Calculated properties

Task: estimate the r²SCAN+rVV10 result for anatase TiO2 co-doped with 1 Bi and 1 Ta on Ti sites per 16 formula units (lowest arrangement found, stress-free, space group P1) (remark: not checked against measurements).
Answer: maximum displacement d_max of O from its ideal site 0.67 Å